Computed values

When the reaction O-H* + Ru(cymene)(chd) → O-Ru(cymene)(chd·H)* (Ru(cymene)(chd) = (1,3-cyclohexadiene)(p-cymene)ruthenium) on a-SiO₂ (4.1 OH/nm²) (supercell area of 1.45 nm²) is calculated with rev-vdW-DF2//r2SCAN+rVV10 (remark: r2SCAN+rVV10 missed its lab check on barriers; a lower path may exist; one patch of a glass that a learned potential made; the saddle may be that of another motion; the slab has a lower form), the surface reaction barrier starting from the adsorbed state is 0.65 eV and the apparent activation energy relative to the separated reactants is -0.48 eV.
We ran r2SCAN on a Co(B) center in cubic boron phosphide (q = +1, 1 unpaired spin) (remark: rough, as its spin state depends on the k-points) and found that its Co self-force constant along the softest principal axis is 18.9 eV/Å², its on-site force constant of Co along the intermediate principal axis is 18.9 eV/Å² and its on-site force constant of Co along the stiffest direction is 24.1 eV/Å².